First-principles data

## CH$_2$OH* on cod-precovered Ru(0001) (1.3 cod/nm²), 1.59 nm² cell, cod: 1,5-cyclooctadiene
RPBE//rev-vdW-DF2 results
remark: the same calculation in rev-vdW-DF2 missed its lab check on clean surfaces; the clean surface's cell may differ in width
adsorption energy relative to that on the clean surface (positive = destabilized): 0.15 eV

## SiHI$_2$ on Si-terminated Mo$_3$Si(110) with 3.7 preadsorbed N(CH$_3$)$_2$ per nm², lateral cell area: 1.35 nm²
RPBE//rev-vdW-DF2 results
remark: the same calculation in rev-vdW-DF2 missed its lab check on clean surfaces; the layer rearranges into a higher form than its reference, and a lower one may exist; an adsorbed state may be short-lived; the search may have missed a lower arrangement of the layer
adsorption energy relative to that on the clean surface (positive = destabilized): 1.23 eV

## Al(CH3)3 adsorbed on Al-terminated RuAl(100) precovered with 1.9 dmbd per nm², 1.61 nm² cell, dmbd: 2,3-dimethylbutadiene
r2SCAN+rVV10//rev-vdW-DF2 results
remark: the same calculation in rev-vdW-DF2 missed its lab check on clean surfaces; the clean surface's cell may differ in width
adsorption energy relative to that on the clean surface (positive = destabilized): 0.40 eV

## NH3 adsorbed on Ir(211) precovered with 1.6 (EtCp) per nm², 1.82 nm² cell
RPBE//rev-vdW-DF2 results
remark: the same calculation in rev-vdW-DF2 missed its lab check on clean surfaces; the clean surface's cell may differ in width
adsorption energy relative to that on the clean surface (positive = destabilized): 0.38 eV

## SiH$_3$SiH$_2$ adsorbed on the Ni/Si-terminated (111) surface of NiSi precovered with 1.9 Me-amd per nm², 1.54 nm² cell, Me-amd: N,N'-dimethylacetamidinate
optB88-vdW//rev-vdW-DF2 results
remark: the same calculation in rev-vdW-DF2 missed its lab check on clean surfaces; the layer rearranges into a higher form than its reference, and a lower one may exist; the search may have missed a lower arrangement of the layer; the clean surface's cell may differ in width
adsorption energy relative to that on the clean surface (positive = destabilized): 0.03 eV

## SiH$_3$CH$_3$ adsorbed on Co/Si-terminated CoSi(100) precovered with 1.9 (EtCp) per nm², lateral cell area: 1.56 nm²
optB88-vdW//rev-vdW-DF2 results
remark: the same calculation in rev-vdW-DF2 missed its lab check on clean surfaces; it may split as it lands; the clean surface's cell may differ in width
adsorption energy relative to that on the clean surface (positive = destabilized): -0.03 eV

## Cu(dmap)2 adsorbed on Al-terminated θ-CuAl2(001) precovered with 10.9 O per nm², 1.83 nm² cell, dmap: 1-dimethylamino-2-propoxide
optB88-vdW//rev-vdW-DF2 results
remark: the same calculation in rev-vdW-DF2 missed its lab check on clean surfaces; the surface itself rearranges; the layer rearranges into a higher form than its reference, and a lower one may exist; an adsorbed state may be short-lived; it may split as it lands; a bond is so stretched that an adsorbate may be little more than its pieces; the layer has a lower arrangement that the search missed; the clean surface was searched harder than the layer; it binds differently on the clean surface
adsorption energy relative to that on the clean surface (positive = destabilized): 0.58 eV

## Mo(PhEt)2 adsorbed on Mo(321) precovered with 7.8 O per nm², 1.67 nm² cell, PhEt: ethylbenzene
rev-vdW-DF2 results
remark: this method missed its lab check on clean surfaces; a pose with a barely broken bond is lower; an adsorbate's ring lies on the surface, and has nearly left its metal; an adsorbed state may be short-lived; it binds differently on the clean surface
adsorption energy relative to that on the clean surface (positive = destabilized): 3.28 eV